Calculated properties

[r2SCAN] Sr₄PdCuZn₂ in P-6m2, no. 187: DOS near E_F (about ±0.4 eV) = 0.672 states/eV per atom
[PBEsol] Fe₃PdNi₁₂ in P4/mmm, no. 123: DOS near E_F (about ±0.4 eV) = 0.997 states/eV per atom, spin polarization ratio near the Fermi energy = -53.53 %, max. atomic spin moment m_s = 2.833 Bohr magnetons